{"formula": "SrNiSi", "sg": "Pnma", "xc": "r2SCAN", "real part of the dielectric function at 633 nm": -1.1, "imaginary part of the dielectric function at 633 nm": 11}
{"formula": "La₂C₂Se", "sg": "C2/c", "xc": "r2SCAN", "real part of the dielectric function at 633 nm": -2.4, "imaginary part of the dielectric function at 633 nm": 8.7}